When monoclinic Cu4CoSi2S7 in C2 is calculated with LDA (remark: not the ground state), the maximum atom-resolved spin moment is 1.998 Bohr magnetons.